DFT results

Task: estimate the DFT-r2SCAN result for orthorhombic Ba₄CoNbO₈ [Cmmm, No. 65].
Answer: formation energy from the elements -2.78 eV/atom